Relaxed structures from a DFT study of Te on Cd's site in CdTe (F-43m)

They can include metastable forms, forms that only their symmetry keeps from distorting, and reference structures, such as a clean host or a free molecule. Many lattices were held, and may come from another functional. Learned potentials proposed many of the starting structures, and made any amorphous part.

A supercell with the defect (107 Cd and 109 Te atoms, charge +2), relaxed in r2SCAN:
216
Lattice="0 0 19.6721 0 19.6724 0 -19.6724 0 0" pbc="T T T"
Cd -6.559 0.001 0.012
Cd -9.813 3.283 0.004
Cd -3.306 3.3 0.021
Cd -13.112 6.581 0.003
Cd -6.558 6.565 0.004
Cd -0.022 6.585 0.021
Cd -16.394 9.837 0.012
Cd -9.83 9.838 0.004
Cd -3.287 9.837 0.004
Cd -13.096 13.092 0.018
Cd -6.559 13.109 0.004
Cd -0.003 13.092 0.004
Cd -9.813 16.375 0.018
Cd -3.303 16.391 0.003
Cd -0.078 0.081 0.078
Cd -16.476 3.356 0.078
Cd -16.319 16.325 0.068
Cd -13.045 19.597 0.069
Te -4.92 1.638 1.645
Te -11.474 1.655 1.642
Te -14.738 4.922 1.644
Te -8.193 4.921 1.643
Te -1.642 4.921 1.642
Te -18.031 8.199 1.645
Te -11.473 8.2 1.643
Te -4.919 8.198 1.642
Te -14.756 11.475 1.644
Te -8.196 11.475 1.642
Te -1.642 11.472 1.643
Te -18.048 14.753 1.642
Te -11.474 14.752 1.641
Te -4.921 14.752 1.642
Te -8.196 18.034 1.644
Te -1.644 18.016 1.644
Te -18.033 1.639 1.672
Te -14.756 18.035 1.667
Cd -16.393 0 3.323
Cd -9.83 -0.002 3.285
Cd -3.288 0.002 3.287
Cd -13.111 3.282 3.302
Cd -6.557 3.283 3.286
Cd -0.021 3.3 3.305
Cd -16.395 6.566 3.287
Cd -9.832 6.562 3.282
Cd -3.286 6.564 3.286
Cd -13.112 9.838 3.284
Cd -6.558 9.837 3.282
Cd -0.004 9.836 3.286
Cd -16.392 13.108 3.285
Cd -9.831 13.109 3.285
Cd -3.283 13.112 3.282
Cd -13.096 16.375 3.301
Cd -6.559 16.39 3.284
Cd -0.003 16.391 3.302
Te -14.75 1.643 4.929
Te -8.196 1.64 4.918
Te -1.645 1.638 4.92
Te -18.032 4.924 4.92
Te -11.472 4.921 4.921
Te -4.918 4.919 4.92
Te -14.753 8.198 4.918
Te -8.196 8.197 4.919
Te -1.64 8.197 4.92
Te -18.034 11.475 4.918
Te -11.474 11.475 4.919
Te -4.918 11.475 4.918
Te -14.756 14.75 4.919
Te -8.196 14.753 4.919
Te -1.642 14.751 4.921
Te -18.036 18.029 4.929
Te -11.471 18.034 4.919
Te -4.919 18.031 4.918
Cd -13.103 0 6.556
Cd -6.557 0 6.558
Cd -0.013 0 6.556
Cd -16.394 3.291 6.556
Cd -9.828 3.283 6.557
Cd -3.285 3.283 6.558
Cd -13.111 6.566 6.556
Cd -6.557 6.562 6.557
Cd -0.004 6.564 6.559
Cd -16.394 9.836 6.558
Cd -9.833 9.837 6.556
Cd -3.283 9.836 6.557
Cd -13.111 13.109 6.556
Cd -6.558 13.111 6.556
Cd -0.005 13.107 6.556
Cd -16.394 16.382 6.556
Cd -9.831 16.39 6.556
Cd -3.287 16.39 6.556
Te -18.037 1.643 8.184
Te -11.469 1.638 8.194
Te -4.917 1.64 8.198
Te -14.756 4.924 8.194
Te -8.195 4.92 8.196
Te -1.641 4.919 8.196
Te -18.034 8.196 8.198
Te -11.473 8.198 8.196
Te -4.918 8.196 8.197
Te -14.753 11.476 8.196
Te -8.196 11.475 8.196
Te -1.641 11.474 8.196
Te -18.031 14.748 8.194
Te -11.473 14.751 8.194
Te -4.919 14.752 8.195
Te -14.75 18.028 8.185
Te -8.197 18.031 8.195
Te -1.645 18.035 8.194
Cd -16.394 0 9.787
Cd -9.827 0.002 9.827
Cd -3.285 -0.001 9.831
Cd -13.093 3.302 9.807
Cd -6.556 3.283 9.829
Cd -0.002 3.28 9.815
Cd -16.393 6.563 9.83
Cd -9.828 6.565 9.828
Cd -3.282 6.561 9.832
Cd -13.111 9.837 9.828
Cd -6.557 9.836 9.831
Cd -0.005 9.835 9.829
Cd -16.395 13.107 9.827
Cd -9.832 13.111 9.831
Cd -3.286 13.107 9.828
Cd -13.112 16.391 9.812
Cd -6.558 16.389 9.828
Cd -0.023 16.372 9.807
Te -14.752 1.638 11.439
Te -18.031 18.031 11.438
Te -8.194 1.638 11.47
Te -1.637 1.652 11.478
Te -18.047 4.916 11.478
Te -11.472 4.921 11.472
Te -4.919 4.92 11.474
Te -14.756 8.2 11.47
Te -8.195 8.198 11.474
Te -1.641 8.198 11.474
Te -18.032 11.473 11.47
Te -11.472 11.472 11.472
Te -4.918 11.474 11.474
Te -14.738 14.749 11.472
Te -8.194 14.751 11.472
Te -1.643 14.751 11.472
Te -11.47 18.016 11.471
Te -4.921 18.034 11.47
Cd -13.033 0.085 13.036
Cd -16.3 3.354 13.039
Cd -16.478 16.314 13.037
Cd -0.075 19.58 13.04
Cd -6.559 0 13.102
Cd -9.809 3.301 13.093
Cd -3.301 3.28 13.113
Cd -13.093 6.586 13.093
Cd -6.556 6.565 13.111
Cd -0.002 6.579 13.114
Cd -16.394 9.837 13.102
Cd -9.828 9.837 13.11
Cd -3.286 9.835 13.11
Cd -13.111 13.092 13.112
Cd -6.558 13.107 13.11
Cd -0.022 13.088 13.093
Cd -9.813 16.389 13.112
Cd -3.307 16.372 13.093
Te -18.095 1.702 14.689
Te -1.637 4.915 14.741
Te -11.474 14.753 14.74
Te -14.679 17.959 14.664
Te -11.44 1.641 14.754
Te -4.931 1.643 14.75
Te -8.194 4.924 14.756
Te -14.752 4.954 14.755
Te -18.037 8.209 14.75
Te -11.469 8.2 14.756
Te -4.917 8.196 14.754
Te -14.75 11.464 14.75
Te -8.197 11.476 14.754
Te -1.645 11.473 14.756
Te -18.034 14.719 14.754
Te -4.921 14.748 14.756
Te -8.185 18.029 14.75
Te -1.675 18.03 14.756
Cd -13.035 3.357 16.311
Cd -0.079 16.313 16.311
Te -16.392 -0.002 16.394
Cd -9.791 -0.001 16.394
Cd -3.327 0 16.393
Cd -6.559 3.291 16.394
Cd -16.394 6.606 16.393
Cd -9.827 6.567 16.392
Cd -3.284 6.563 16.395
Cd -13.103 9.837 16.393
Cd -6.557 9.836 16.394
Cd -0.013 9.838 16.394
Cd -16.393 13.07 16.394
Cd -9.83 13.109 16.395
Cd -3.288 13.106 16.392
Cd -6.558 16.381 16.393
Cd -0.073 3.352 16.484
Cd -13.046 16.325 16.47
Te -8.186 1.643 18.037
Te -1.674 1.637 18.034
Te -11.47 4.923 18.049
Te -4.92 4.924 18.031
Te -18.031 4.953 18.034
Te -14.75 8.209 18.037
Te -8.196 8.198 18.035
Te -1.645 8.199 18.031
Te -18.037 11.465 18.037
Te -11.471 11.475 18.032
Te -4.919 11.475 18.035
Te -14.757 14.726 18.032
Te -8.196 14.75 18.032
Te -11.446 18.035 18.031
Te -4.93 18.029 18.037
Te -14.677 1.729 18.108
Te -1.645 14.748 18.05
Te -18.124 17.955 18.108
